formula & space group & system & expt. & method & result \\
\hline
Ti2NbCN2 & P3m1 & - & - & r²SCAN & phonon-limited basal-plane resistivity at 300 K 33.23 uOhm cm; phonon contribution to the c-axis resistivity at 300 K 29.07 uOhm cm; λ 0.930; electron MFP at 300 K 2.897 nm \\
ScTiN2 & P4/nmm & 2 + 2 superlattice & - & GGA-PBEsol & phonon-limited basal-plane resistivity at 300 K 30.30 uOhm cm; phonon contribution to the c-axis resistivity at 300 K 98.03 uOhm cm; λ 0.608; electron MFP at 300 K 4.394 nm \\
α-zirconium & P6$_3$/mmc, no. 194 & - & resistivity = 40.5 μΩ cm (hexagonal, 273 K, large crystals, mean value), resistivity = 41 μΩ cm (α, 293 K) & GGA-PBEsol & phonon-limited basal-plane resistivity at 300 K 53.97 uOhm cm; phonon contribution to the c-axis resistivity at 300 K 43.94 uOhm cm; electron MFP at 300 K 3.066 nm \\
B11 ZrAg & P4/nmm & - & - & r²SCAN & phonon-limited basal-plane resistivity at 300 K 15.40 uOhm cm; phonon contribution to the c-axis resistivity at 300 K 18.11 uOhm cm; λ 0.281; electron MFP at 300 K 8.619 nm \\
Ti$_2$AlN MAX phase & - & -1.2% biaxial strain in the (0001) plane & unstrained Ti2AlN (MAX phase, P63/mmc): resistivity = 35.002 μΩ cm (polycrystal, conductivity of a pellet); unstrained Ti2AlN (P63/mmc): resistivity = 25 μΩ cm (300 K, residual resistivity ratio 8.6) & GGA-PBEsol & phonon-limited basal-plane resistivity at 300 K 15.48 uOhm cm; phonon contribution to the c-axis resistivity at 300 K 21.37 uOhm cm; λ 0.238; electron MFP at 300 K 9.274 nm \\
platinum & - & +2.4% biaxial strain in the (001) plane, other dimensions held & unstrained Pt (Fm-3m): resistivity = 10.6 μΩ cm (wire), resistivity = 10 μΩ cm (293 K), electron–phonon coupling constant = 0.6 (empirical, from tunnelling, Tc and specific heat) & r²SCAN & phonon-limited basal-plane resistivity at 300 K 14.91 uOhm cm; phonon contribution to the c-axis resistivity at 300 K 15.26 uOhm cm; λ 0.923; electron MFP at 300 K 3.747 nm \\
TaMo2 & P-3m1 & - & - & r²SCAN & phonon-limited basal-plane resistivity at 300 K 4.980 uOhm cm; phonon contribution to the c-axis resistivity at 300 K 4.562 uOhm cm; λ 0.247; electron MFP at 300 K 17.82 nm \\
beta-tin & I4$_1$/amd, no. 141 & - & resistivity = 9.9 μΩ cm (β, single crystal, in the basal plane, 298 K), resistivity = 13.3 μΩ cm (tetragonal, along c, 298 K), electron–phonon coupling constant = 0.6 (by McMillan's formula) & GGA-PBEsol & phonon-limited basal-plane resistivity at 300 K 8.638 uOhm cm; phonon contribution to the c-axis resistivity at 300 K 14.05 uOhm cm; λ 0.786; electron MFP at 300 K 9.091 nm \\
alpha-titanium & P6$_3$/mmc, no. 194 & at 3 GPa & Ti (P63/mmc) at ambient pressure: electron–phonon coupling constant = 0.38 (by McMillan's formula, from Tc and Debye temperature, mu* = 0.13); Ti (hexagonal, P63/mmc) at ambient pressure: resistivity = 48 μΩ cm (single crystal, along c, 298 K); Ti (α, hexagonal close-packed, P63/mmc) at ambient pressure: resistivity = 45.35 μΩ cm (single crystal, in the basal plane, 298 K) & GGA-PBEsol & phonon-limited basal-plane resistivity at 300 K 50.23 uOhm cm; phonon contribution to the c-axis resistivity at 300 K 47.42 uOhm cm; λ 0.646; electron MFP at 300 K 2.618 nm \\
ZrNbCN & P3m1, no. 156 & on the lattice of VNbCN & - & r²SCAN & phonon-limited basal-plane resistivity at 300 K 15.48 uOhm cm; phonon contribution to the c-axis resistivity at 300 K 9.334 uOhm cm; λ 0.260; electron MFP at 300 K 16.20 nm \\
NiAs-type nickel(II) telluride & P6$_3$/mmc, no. 194 & - & - & GGA-PBEsol & phonon-limited basal-plane resistivity at 300 K 18.16 uOhm cm; phonon contribution to the c-axis resistivity at 300 K 13.48 uOhm cm; λ 0.499; electron MFP at 300 K 6.029 nm \\
AlB2-type TiB2 & P6/mmm & - & resistivity = 6.7 μΩ cm (single crystal, 298 K, 16.5 and 90 deg to growth axis), resistivity = 6.5 μΩ cm (single crystal, along c, 293 K) & r²SCAN & phonon-limited basal-plane resistivity at 300 K 6.358 uOhm cm; phonon contribution to the c-axis resistivity at 300 K 8.016 uOhm cm; λ 0.124; electron MFP at 300 K 37.47 nm \\